Task: estimate the HSE06 on r2SCAN geometries result for an O atom (bonded to 1 In and 2 Ga; 3.41 Å from the defect) at interstitial H (charge -1; as a hydroxyl; nearest metals Ga at 2.4 Å, Ga at 2.7 Å, Ga at 2.7 Å, In at 2.7 Å and In at 2.8 Å) in amorphous multicomponent oxide with In, Ga and Zn cations in a mole ratio of 1:3:2 (remark: such values missed their lab check; a learned potential made the glass; metals trap two of the electrons, and in HSE06 such forms are almost never as stable as charge +1).
Answer: C_Q(¹⁷O) 4.76 MHz

Task: estimate the HSE result for Al-site Mn (Mn<sub>Al</sub>) in sapphire (Al<sub>2</sub>O<sub>3</sub>) (charge -1, spin 5/2, about C3 symmetry, nucleus: Mn with 6 O at 1.99 to 2.21 Å, part of the defect and with the most spin).
Answer: Voronoi spin population of the atom 4.572 electrons, l = 0 projected spin population in the atom's PAW sphere 0.021 electrons, l = 1 component of the spin population in the atom's PAW sphere 0.034 electrons and d-projected spin magnetization within the atom's PAW sphere 4.471 electrons

Task: estimate the HSE06 ΔSCF on r2SCAN+rVV10 geometries result for an N atom (bonded to H and 2 C, and to Hf of the surface) of intact adsorbed HNMe2 on clean m-HfO<sub>2</sub>(-111) (θ = 0.76 nm⁻²) (remark: not checked against measurements).
Answer: N 1s BE shift relative to N bonded to H and 2 C in gaseous HNMe2 0.46 eV

Q: What does r²SCAN give for interstitial H next to interstitial H in alpha-SnO [P4/nmm] (charge 0, C4v symmetry, local vibrational mode: the 3rd highest of 3, mainly a rattling of the whole H2 molecule, 2-fold degenerate)?
A: The harmonic wavenumber is 574 cm⁻¹ and the harmonic vibrational frequency ω calculated with the smaller number of displacements used for comparing DFT functionals is 576 cm⁻¹.